Simulation summary

Ta2WMoSe8 in P1, neutral Mo-on-Se antisite (site 7 of 8), 24-atom cell, from the pure elements by r2SCAN+rVV10 => E_form 4.07 eV
Zr3Ti3CoSe2 in No. 157, neutral Co antisite on the Zr site, 27-atom cell, from the pure elements by r²SCAN => E_form 2.45 eV
MgPb3SnS5 in No. 8, neutral Pb self-interstitial, 30-atom cell, from the pure elements by r²SCAN => E_form 2.37 eV
Cd4SSe2Te in No. 160, neutral Cd vacancy defect (next to 3 S and 1 Se), 32-atom cell, from the pure elements by SevenNet-0 (machine-learned potential) => E_form 2.57 eV
BeO in P63/m, neutral Be interstitial, 36-atom cell, Be-rich by MS2 (remark: doubtful: it includes the strain energy of another functional's geometry) => E_form 2.39 eV
La5GeSe4 in I4/m, neutral La vacancy (next to 2 Ge and 4 Se), 30-atom cell, from the pure elements by PBEsol => E_form 3.60 eV
Ba2Cd2As3 in C2/m, neutral As vacancy (8-fold site), 42-atom cell, from the pure elements by SOGGA11 (remark: doubtful: it includes the strain energy of another functional's geometry) => E_form 1.40 eV
ordered In0.125Al0.875As in No. 25, neutral As vacancy defect (site 5 of 6), 32-atom cell, from the pure elements by PBEsol => E_form 4.03 eV
L12 ScAl3, neutral Sc vacancy defect, 32-atom cell, Sc-rich by LDA => E_form 2.63 eV
ordered PbS0.5Se0.5 in No. 129, neutral Se vacancy defect, 32-atom cell, from the pure elements by vdW-DF-cx (remark: doubtful: it includes the strain energy of another functional's geometry) => E_form 2.36 eV
Mg6Ag5Sn in No. 12, neutral Ag vacancy defect (site 3 of 3), 24-atom cell, from the pure elements by LDA (remark: doubtful: it includes the strain energy of another functional's geometry) => E_form 0.69 eV
Mo2V2S5Se3 in No. 6, neutral Se antisite on the Mo site (next to 6 S), 24-atom cell, from the pure elements by r2SCAN+D3(BJ) => E_form 5.21 eV
Sc2In3GaN6 in No. 12, neutral In antisite on the Sc site, 36-atom cell, from the pure elements by r2SCAN+rVV10 => E_form 4.30 eV
MgCd2Se3 in No. 8, neutral Cd self-interstitial, 24-atom cell, from the pure elements by r2SCAN+rVV10 => E_form 2.82 eV
SrNbIr2Al in No. 119, neutral Ir self-interstitial, 25-atom cell, from the pure elements by PBEsol => E_form 1.74 eV
Pd5SnSe in No. 123, neutral Sn antisite on the Pd site (11-fold site), 28-atom cell, from the pure elements by r²SCAN => E_form 1.07 eV